isolated Mn(ads) at step B (triangular microfacet) of Cu(111) | transition-state theory on r2SCAN+rVV10 (remark: this method missed its lab check on barriers) | rate per path of hopping along the step's foot (25 °C): 6.2e+08 s⁻¹ | rate per path of hopping along the step's foot (100 °C): 3.2e+09 s⁻¹ | rate per path of hopping along the step's foot (250 °C): 2e+10 s⁻¹ | rate per path of hopping along the step's foot (400 °C): 5.6e+10 s⁻¹
isolated W(ads) at step B (triangular microfacet) of Rh(111) | transition-state theory on r2SCAN+rVV10 with PBEsol's prefactor (remark: this method missed its lab check on barriers; the adatom is metastable, as it's lower once it enters or rearranges the surface; the slab's magnetism may be an artefact) | rate per path of hopping along the step's foot (25 °C): 1000 s⁻¹ | rate per path of hopping along the step's foot (100 °C): 72000 s⁻¹ | rate per path of hopping along the step's foot (250 °C): 9.4e+06 s⁻¹ | rate per path of hopping along the step's foot (400 °C): 1.4e+08 s⁻¹
single Ir adatom at a B-type step on Ir(111) with Ti in every other edge site | transition-state theory on RPBE with r2SCAN+rVV10's prefactor (remark: the same calculation in r2SCAN+rVV10 missed its lab check on barriers; the adatom is metastable, as it's lower once it enters or rearranges the surface; the added element's arrangement is assumed) | rate per path of hopping along the step's foot (25 °C): 0.041 s⁻¹ | rate per path of hopping along the step's foot (100 °C): 21 s⁻¹ | rate per path of hopping along the step's foot (250 °C): 25000 s⁻¹ | rate per path of hopping along the step's foot (400 °C): 1.3e+06 s⁻¹
Ru monomer at a triangular-microfacet B step of Ru(0001) with every third edge atom replaced by Mg | transition-state theory on PBEsol (remark: the same calculation in r2SCAN+rVV10 missed its lab check on barriers; the adatom is metastable, as it's lower once it enters or rearranges the surface; functionals disagree on its spin; the added element's arrangement is assumed) | rate per path of hopping along the step's foot (25 °C): 1.5e-09 s⁻¹ | rate per path of hopping along the step's foot (100 °C): 2.6e-05 s⁻¹ | rate per path of hopping along the step's foot (250 °C): 1.8 s⁻¹ | rate per path of hopping along the step's foot (400 °C): 840 s⁻¹
isolated W(ads) at step B (triangular microfacet) of Pt(111) | transition-state theory on PBEsol (remark: the same calculation in r2SCAN+rVV10 missed its lab check on barriers; the adatom is metastable, as it's lower once it enters or rearranges the surface; the prefactor is assumed, and may be tenfold off) | rate per path of hopping along the step's foot (25 °C): 16 s⁻¹ | rate per path of hopping along the step's foot (100 °C): 3200 s⁻¹ | rate per path of hopping along the step's foot (250 °C): 1.3e+06 s⁻¹ | rate per path of hopping along the step's foot (400 °C): 3.7e+07 s⁻¹
Ti adatom at a close-packed Mo(110) step | transition-state theory on PBEsol with r2SCAN+rVV10's prefactor (remark: the same calculation in r2SCAN+rVV10 missed its lab check on barriers) | rate per path of hopping along the step's foot (25 °C): 35000 s⁻¹ | rate per path of hopping along the step's foot (100 °C): 1.4e+06 s⁻¹ | rate per path of hopping along the step's foot (250 °C): 8.9e+07 s⁻¹ | rate per path of hopping along the step's foot (400 °C): 9.1e+08 s⁻¹
a single Cu adatom at a close-packed step of Al(100) | transition-state theory on r2SCAN+rVV10 (remark: this method missed its lab check on barriers) | rate per path of hopping along the step's foot (25 °C): 35 s⁻¹ | rate per path of hopping along the step's foot (100 °C): 6100 s⁻¹ | rate per path of hopping along the step's foot (250 °C): 2.2e+06 s⁻¹ | rate per path of hopping along the step's foot (400 °C): 5.7e+07 s⁻¹